formula; symmetry; functional; G [GPa]; E-modulus [GPa]
orthorhombic Bi2Sc3S; Immm; DFT-PBEsol; 39; 99
monoclinic In2Ti5; C2/m; DFT (r2SCAN); 46; 120
triclinic BiCoO5As; P-1; r2SCAN+U; 32; 83
tetragonal Zr8ZnN4; I4/m; r2SCAN+rVV10; 72; 186
La3PtSn3; C2/m; DFT (r2SCAN); 34; 87
Sc2ZrCo; Cmcm; DFT (r2SCAN); 30; 81
tetragonal CrGdO4; I41/amd; r2SCAN+U; 46; 124
Sr2GeN2; P42/mbc; DFT (r2SCAN); 40; 101
β-HfB2O5; -; DFT (r2SCAN); 147; 367
BaCu2Sb2; P4/nmm; DFT (r2SCAN); 29; 76
kieserite (MgSO4·H2O); -; r2SCAN+rVV10; 32; 81
trigonal AlGeSe3; P-31m; DFT (r2SCAN); 15; 37
Ta4Nb2W3; I4/mmm; DFT (r2SCAN); 53; 148
LaI2F; P63/mmc; r2SCAN+rVV10; 14; 36
monoclinic GaZn5Ni6; P2/m; DFT (r2SCAN); 73; 191
tetragonal Au6Sr; I4/mmm; DFT (r2SCAN); 22; 62